With HSE, we obtain for Cu2MgSnS2Se2 [C2] a calculated minimum direct energy gap of 1.306 eV and a harmonic average of the effective mass of holes over crystal directions of 0.411 mₑ.
With HSE, we obtain for zinc-blende beryllium telluride (-2.25% [110] uniaxial strain, lateral dimensions fixed) a calculated minimum direct energy gap of 4.214 eV, a strain energy of 4.835 meV atom⁻¹ and a uniaxial stress σ (positive in tension) of -3.021 GPa. Experiment gives unstrained BeTe (zinc blende, F-43m) a smallest direct gap of 4.1 eV (300 K, optical reflection).
Calculations on Sn3O4 [P21/c] with Hartree-Fock yield a calculated minimum direct energy gap of 8.013 eV.
With optPBE-vdW, we obtain for Cs₂AgTaSe₄ [Fddd] (uniaxially strained by +1% along [010]) a calculated minimum direct energy gap of 2.208 eV.
With DD-r2SCANH, we obtain for Mg₆CdO₇ [R3̄m] a calculated minimum direct energy gap of 5.483 eV.
With TASK, we obtain for Ba₂Ag₅LaSe₅S [Cm] ((010) plane strained biaxially by +1%, remaining dimensions unchanged) a calculated minimum direct energy gap of 2.204 eV.
With r²SCAN, we obtain for RbAgZnO₂ [I4mm] (with the lattice vectors of RbKZnO₂) a calculated minimum direct energy gap of 0.584 eV.
With EV93, we obtain for Ga₅N₂P₂As [Imm2] a calculated minimum direct energy gap of 0.834 eV.
Calculations on Al₂AsBi [C222] (with the lattice vectors of Al₂AsSb) with HSE yield a calculated minimum direct energy gap of 1.332 eV.
Calculations on ordered In₀.₂Al₀.₈P₀.₂As₀.₈ [R3m] (uniaxially strained by +0.75% along [0001]) with HSE yield a calculated minimum direct energy gap of 1.833 eV.
With HSE, we obtain for GeBi₂Te₄ [R3̄m] a calculated minimum direct energy gap of 1.054 eV. In the lab, it shows a band gap of 0.18 eV.
With HSE, we obtain for Ti₂GeO₆ [P3̄1m] a calculated minimum direct energy gap of 3.611 eV.